DFT results

LAK with a full core hole on r2SCAN geometries gives an O atom (neighbours Zn at 1.90 Å (which has 4 O), Zn at 2.02 Å (4 O), In at 2.21 Å (5 O), In at 2.56 Å (6 O)) in amorphous InGaZnO4 of low density (5.24 g/cm³) (defect-free, quenched sample 7, rearranged to a lower form, 1 eV broadening, energy scale calibrated to ZnO's measured peak) (remark: not checked against measurements; a learned potential made the glass) an O K-edge σ_abs at peak 1 of 2 of 1.02 Mb and an absolute height of the 2nd of 2 peaks in the oxygen K-edge absorption spectrum of 0.74 Mb.